Simulation summary

| Compound | Space group | System | Functional | Result |
|---|---|---|---|---|
| SrNi2Ge2 | I4/mmm, no. 139 | (103)-oriented surface | BEEF-vdW, on RPBE's structures | adsorption energy ΔE_H calculated with the BEEF-vdW functional 0.04 eV; adsorption energy ΔE_S calculated with the BEEF-vdW functional -1.51 eV; E_ads(H) − E_ads(S) (BEEF-vdW) 1.54 eV |
| Ni3Ga7 | Im-3m, no. 229 | (111)-oriented surface | BEEF-vdW, on RPBE's structures | adsorption energy ΔE_H calculated with the BEEF-vdW functional 0.04 eV; E_ads of CO (BEEF-vdW) -1.36 eV; ΔE_H* − ΔE_CO* (BEEF-vdW) 1.40 eV |